DFT results

1. MgCd5S3Se3 (P3m1), neutral H interstitial, 36-atom cell, from the pure elements: WC (remark: doubtful: it includes the strain energy of another functional's geometry) defect formation energy 1.48 eV
2. AlIn5N6 (#157): MACE-MPA-0 (machine-learned potential) K0 123 GPa
3. Si3C2Ge (P3m1), (11-20) surface, 6.5 Å film: DFT-PBEsol density of electronic states g(E) within roughly 0.2 eV on either side of the Fermi level 0.173 states/eV per atom
4. Ga2NP (Pmn21), (100) surface, 3.5 Å film: PBE+D4 electron affinity χ 2.99 eV
5. Pb6Te2SSe3 (#8): revTPSS atomic volume 30.7 Å3/atom
6. Nb2WMoS8 (Pmm2), P substituting for S (next to 1 Nb and 2 W), 1 in 16: DFT-r2SCAN density of electronic states g(E) within roughly 0.4 eV on either side of the Fermi level 0.442 states/eV per atom
7. β-ThNi2P2(100) surface, 6.1 Å film: DFT-r2SCAN specific surface energy 1.29 J/m^2
8. L12 TiPd3, neutral vacant Pd site, 32-atom cell: DFT-PBEsol density of electronic states g(E) within roughly 0.4 eV on either side of the Fermi level 0.402 states/eV per atom